DFT results

formula; system; theory; remark; result
zinc-blende SiC (3C, F-43m) containing 7.6×10²⁰ Mg atoms/cm³ in place of 1.56% of the Si atoms; periodic dopants in the neutral charge state, lattice vectors of the r2SCAN-relaxed undoped host, spin-orbit effects omitted; LAK on r2SCAN geometries; "not checked against measurements; the valence band edge is ill-defined"; "theoretical mean energy of the lowest minority-spin impurity band in the gap (above the valence band edge) 0.18 eV; theoretical bottom of the lowest minority-spin impurity band in the gap (above the valence band edge) -0.01 eV; theoretical top of the lowest minority-spin impurity band in the gap (above the valence band edge) 0.62 eV; filling of the lowest minority-spin impurity band in the gap 93 %; share on Mg of the lowest minority-spin impurity band in the gap 6 %; share on Mg's neighbors of the lowest minority-spin impurity band in the gap 49 %"
3C-SiC (F-43m) with Mn on 3.12% of the C sites (1.5×10²¹ cm⁻³); periodic array of neutral dopants, at the undoped r2SCAN lattice, site symmetry m, no spin-orbit coupling; TASK on r2SCAN geometries; "not checked against measurements; another form is close in energy, and other methods may prefer it"; "theoretical mean energy of the lowest minority-spin impurity band in the gap (above the valence band edge) 0.56 eV; theoretical bottom of the lowest minority-spin impurity band in the gap (above the valence band edge) 0.36 eV; theoretical top of the lowest minority-spin impurity band in the gap (above the valence band edge) 0.72 eV; filling of the lowest minority-spin impurity band in the gap 100 %; share on Mn of the lowest minority-spin impurity band in the gap 50 %; share on Mn's neighbors of the lowest minority-spin impurity band in the gap 17 %"
InAlP2 (P-4m2) with C on 3.12% of the In sites (3.4×10²⁰ cm⁻³); ordered alloy, periodic array of neutral dopants, at the undoped r2SCAN lattice, site symmetry m, no spin-orbit coupling; TASK on r2SCAN geometries; "not checked against measurements; another form is close in energy, and other methods may prefer it"; "theoretical mean energy of the lowest minority-spin impurity band in the gap (above the valence band edge) 1.63 eV; theoretical bottom of the lowest minority-spin impurity band in the gap (above the valence band edge) 1.54 eV; theoretical top of the lowest minority-spin impurity band in the gap (above the valence band edge) 1.67 eV; filling of the lowest minority-spin impurity band in the gap 0.0 %; share on C of the lowest minority-spin impurity band in the gap 37 %; share on C's neighbors of the lowest minority-spin impurity band in the gap 22 %"
3C-SiC (F-43m) with Mg on 3.12% of the Si sites (1.5×10²¹ cm⁻³); periodic array of neutral dopants, at the undoped r2SCAN lattice, no spin-orbit coupling; LAK on r2SCAN geometries; "not checked against measurements; its carriers are neither clearly free nor bound; the valence band edge is ill-defined"; "theoretical mean energy of the lowest minority-spin impurity band in the gap (above the valence band edge) 0.16 eV; theoretical bottom of the lowest minority-spin impurity band in the gap (above the valence band edge) -0.03 eV; theoretical top of the lowest minority-spin impurity band in the gap (above the valence band edge) 0.62 eV; filling of the lowest minority-spin impurity band in the gap 93 %; share on Mg of the lowest minority-spin impurity band in the gap 6 %; share on Mg's neighbors of the lowest minority-spin impurity band in the gap 49 %"
beryllium-doped 4H-SiC (P6_3mc) with [Be_C] = 7.6×10²⁰ cm⁻³ (1.56% of that sublattice); neutral dopants periodically arranged on quasi-cubic sites (4 Si neighbors, symmetry 3m), undoped lattice constants from r2SCAN, SOC omitted; DFT (r2SCAN); "not checked against measurements; another form is close in energy, and other methods may prefer it; the valence band edge is ill-defined"; "theoretical mean energy of the lowest minority-spin impurity band in the gap (above the valence band edge) 0.77 eV; theoretical bottom of the lowest minority-spin impurity band in the gap (above the valence band edge) 0.66 eV; theoretical top of the lowest minority-spin impurity band in the gap (above the valence band edge) 0.91 eV; filling of the lowest minority-spin impurity band in the gap 100 %; share on Be of the lowest minority-spin impurity band in the gap 28 %; share on Be's neighbors of the lowest minority-spin impurity band in the gap 29 %"